reaction Ni(tmeda)Cl* + Al(C2H5)3Cl* → Ni(tmeda)(C2H5)Cl* + Al(C2H5)2Cl* on Al-terminated NiAl(100), tmeda: tetramethylethylenediamine by RPBE//rev-vdW-DF2 (remark: close to its periodic image, so may depend on the cell's size; a much lower path may exist; only an estimate, as no saddle converged; further bonds break past the saddle) -> E_a relative to separately adsorbed reactants 3.24 eV